Computed values

Within PBEsol, In₄NAs₃(112̄0) [R3m, No. 160] (10.2 Å thick layer) is found to have a calculated lowest direct bandgap of 0.434 eV. Within PBE, As substituting for S (next to 2 Mo and 1 Nb) in a sheet of NbMoS4 (12.5% As) (remark: doubtful: the average over energy may be far from the value at the Fermi level itself, and can even change the other way) is found to have an electronic DOS in a window of about ±0.4 eV centered on the Fermi energy of 0.562 states/eV per atom.